formula	system	method	remark	result
gaseous SiH(OH)	name: hydrido(hydroxo)silicon	binary-encounter-Bethe (BEB) theory on Hartree-Fock orbitals with an ωB97M-V threshold	not checked against measurements	total electron ionization cross section at 70 eV 5.57 Å²; total electron ionization cross section at 100 eV 5.32 Å²; total electron ionization cross section at 200 eV 4.14 Å²; total electron ionization cross section at 500 eV 2.40 Å²; total electron ionization cross section at 1000 eV 1.45 Å²
dissociative electron attachment to gas-phase CHFClBr yielding CHClBr⁻ + F	-	B2GP-PLYP-D3(BJ)//ωB97X-D3(BJ)	not checked against measurements	thermodynamic threshold energy at 0 K 3.06 eV